Ce2Sn5 (Cmmm): calculated and measured properties

Band gap. Calculations give 0.00 eV with r²SCAN+rVV10 and 0.00 eV with r2SCAN. Measurements give 0 eV (a metal, no gap).